Crystal  Space group  Method  Remark  Highest optical phonon frequency at Γ [cm⁻¹]
Li3Zn2SbO6  C2/m  r2SCANh  without LO-TO splitting  653